First-principles data

When PdInAl (space group F-43m) is calculated with DFT-PBEsol, the density of states within about 0.2 eV of the Fermi level is 0.374 states/eV per atom and the mean Fermi velocity is 11.47 10⁵ m/s. When Hf4Cr2CN (space group P-3m1) is calculated with TPSS, the density of states within about 0.2 eV of the Fermi level is 0.619 states/eV per atom, the spin polarisation near the Fermi level is 3.92 % and the largest spin moment on one atom is 2.595 μB.